Formula & Method & Remark & Refractive index (1550 nm) \\
\hline
As₀.₄₉Ge₀.₂₁Te₀.₂S₀.₁ glass & r²SCAN with HSE06's shift & a learned potential made the glass & 4.043 \\
Te₀.₅₃Ge₀.₂₉Ga₀.₁₈ glass & r²SCAN with HSE06's shift & a learned potential made the glass & 4.061 \\
Se₀.₃₆As₀.₃₂Ge₀.₃₂ glass & r²SCAN with HSE06's shift & a learned potential made the glass & 3.595 \\
Se₀.₆₈Sb₀.₁₈Ge₀.₁₄ glass & r²SCAN with HSE06's shift & a learned potential made the glass & 2.817 \\
amorphous Sb37Te54Se9 & r²SCAN with HSE06's shift & a learned potential made the glass & 4.884 \\
amorphous Sb19Te42Se39 & r²SCAN with HSE06's shift & a learned potential made the glass & 4.272 \\
Si₀.₂₆Te₀.₂₆Ge₀.₂₄Se₀.₂₄ glass & r²SCAN with HSE06's shift & a learned potential made the glass & 3.139 \\
S₀.₃₈Ge₀.₃₁Te₀.₃₁ glass & r²SCAN with HSE06's shift & a learned potential made the glass & 2.981 \\
Ge₀.₃₃As₀.₂₇Te₀.₂₂Se₀.₁₈ glass & r²SCAN with HSE06's shift & a learned potential made the glass & 4.040 \\
Se₀.₇Ge₀.₂₁P₀.₀₉ glass & r²SCAN with HSE06's shift & a learned potential made the glass & 2.460 \\
Se₀.₆₉Sb₀.₂₄Ge₀.₀₇ glass & r²SCAN with HSE06's shift & a learned potential made the glass & 3.132 \\
Ge₀.₄₇Te₀.₃₁Si₀.₁₃Sb₀.₀₉ glass & r²SCAN with HSE06's shift & a learned potential made the glass & 4.554 \\
amorphous Sb25Te38Se37 & r²SCAN with HSE06's shift & a learned potential made the glass & 4.320 \\
Se₀.₇₇Ge₀.₁₅Te₀.₀₈ glass & r²SCAN with HSE06's shift & a learned potential made the glass & 2.704 \\
S₀.₇₁Se₀.₂₄Ge₀.₀₅ glass & r²SCAN with HSE06's shift & a learned potential made the glass & 2.134 \\
amorphous Sb6Te69S25 & r²SCAN with HSE06's shift & a learned potential made the glass & 4.373 \\